molybdenum phosphide MoP (#187), vacancy-mediated migration of palladium, P-site substitutional–vacancy pair, vacancy also on the P site | DFT-r2SCAN (remark: this method missed its lab check) | extrinsic diffusion activation energy (fixed vacancy concentration): 1.68 eV
intermetallic Ni2Al3 (#164), vacancy-mediated migration of cadmium, from substitutional Cd on the Ni sublattice plus an Ni vacancy, the most stable pair having Cd on an Al site | RPBE on r2SCAN geometries (remark: the same calculation in r2SCAN missed its lab check; an upper bound) | extrinsic diffusion activation energy (fixed vacancy concentration): 1.87 eV
tungsten carbide WC (#187), vacancy-mediated migration of germanium, W-site substitutional–vacancy pair, vacancy also on the W site | optB86b-vdW on r2SCAN geometries (remark: the same calculation in r2SCAN missed its lab check) | extrinsic diffusion activation energy (fixed vacancy concentration): 2.74 eV
Mo2C (Pbcn), Sc migration by the vacancy mechanism, on Mo's site, paired with a vacancy of Mo, axes a < c < b | DFT-r2SCAN (remark: this method missed its lab check) | extrinsic diffusion activation energy (fixed vacancy concentration): 2.57 eV
titanium silicide TiSi (#62), vacancy-mediated migration of calcium, Si-site substitution plus Si vacancy, b < c < a cell convention | optB86b-vdW on r2SCAN geometries (remark: the same calculation in r2SCAN missed its lab check) | extrinsic diffusion activation energy (fixed vacancy concentration): 1.13 eV
palladium silicide Pd2Si (#189), vacancy-mediated migration of tin, Pd-site substitutional–vacancy pair, vacancy also on the Pd site | PBEsol on r2SCAN geometries (remark: the same calculation in r2SCAN missed its lab check; an upper bound) | extrinsic diffusion activation energy (fixed vacancy concentration): 1.13 eV
intermetallic RuTi (#221), vacancy-mediated migration of lithium, Ru-site substitutional–vacancy pair, vacancy also on the Ru site | optB86b-vdW on r2SCAN geometries (remark: the same calculation in r2SCAN missed its lab check; an upper bound) | extrinsic diffusion activation energy (fixed vacancy concentration): 4.00 eV
hafnium boride HfB2 (#191), vacancy-mediated migration of tantalum, Hf-site substitutional–vacancy pair, vacancy also on the Hf site | PBEsol on r2SCAN geometries (remark: the same calculation in r2SCAN missed its lab check; may not be converged with the cell's size) | extrinsic diffusion activation energy (fixed vacancy concentration): 7.12 eV
ruthenium silicide RuSi (#221), vacancy-mediated migration of lanthanum, Si-site substitutional–vacancy pair, vacancy also on the Si site | PBEsol on r2SCAN geometries (remark: the same calculation in r2SCAN missed its lab check) | extrinsic diffusion activation energy (fixed vacancy concentration): 1.58 eV
intermetallic OsAl (#221), vacancy-mediated migration of cadmium, Al-site substitutional–vacancy pair, vacancy also on the Al site | optB86b-vdW on r2SCAN geometries (remark: the same calculation in r2SCAN missed its lab check; an upper bound) | extrinsic diffusion activation energy (fixed vacancy concentration): 3.12 eV
titanium aluminum nitride Ti2AlN (#194), vacancy-mediated migration of osmium, Al-site substitutional–vacancy pair, vacancy also on the Al site | RPBE on r2SCAN geometries (remark: the same calculation in r2SCAN missed its lab check) | extrinsic diffusion activation energy (fixed vacancy concentration): 0.91 eV
ZrSi2 (Cmcm), Nb migration by the vacancy mechanism, on Zr's site, paired with a vacancy of Zr, axes c < a < b | optB86b-vdW on r2SCAN geometries (remark: the same calculation in r2SCAN missed its lab check) | extrinsic diffusion activation energy (fixed vacancy concentration): 5.09 eV
hafnium carbide HfC (#225), vacancy-mediated migration of iron, Hf-site substitutional–vacancy pair, vacancy also on the Hf site | optB86b-vdW on r2SCAN geometries (remark: the same calculation in r2SCAN missed its lab check; a lower path may be missing) | extrinsic diffusion activation energy (fixed vacancy concentration): 2.85 eV
titanium carbide TiC (#225), vacancy-mediated migration of beryllium, Ti-site substitutional–vacancy pair, vacancy also on the Ti site | optB86b-vdW on r2SCAN geometries (remark: the same calculation in r2SCAN missed its lab check; a lower path may be missing; may be too low, as another hop didn't converge) | extrinsic diffusion activation energy (fixed vacancy concentration): 3.32 eV
niobium nitride Nb2N (#162), vacancy-mediated migration of hafnium, Nb-site substitutional–vacancy pair, vacancy also on the Nb site | PBEsol on r2SCAN geometries (remark: the same calculation in r2SCAN missed its lab check) | extrinsic diffusion activation energy (fixed vacancy concentration): 3.19 eV
niobium nitride Nb4N3 (#139), vacancy-mediated migration of scandium, Nb-site substitutional–vacancy pair, vacancy also on the Nb site | RPBE on r2SCAN geometries (remark: the same calculation in r2SCAN missed its lab check) | extrinsic diffusion activation energy (fixed vacancy concentration): 3.35 eV